Simulation summary

With DFT-r2SCAN, we obtain for Zn at the [001] Σ13 (510) symmetric tilt grain boundary in fcc Cu (substituted for Cu where the boundary is most open, one solute atom per 0.98 nm² of grain boundary) (remark: this method missed its lab check) an energy of the segregated solute minus that of the solute on a substitutional site in bulk Cu of -0.21 eV.